* Ga3B2As5 (Cm), neutral native B interstitial, 30-site supercell, all Δμ = 0 relative to the elemental phases: r2SCAN+D3(BJ) (remark: doubtful: it includes the strain energy of another functional's geometry) formation energy 2.7 eV
* 3R-molybdenum diselenide (R3m), neutral native Mo interstitial, Se-rich case, periodic cell with 36 atoms: LDA (remark: doubtful: it includes the strain energy of another functional's geometry) formation energy 5.3 eV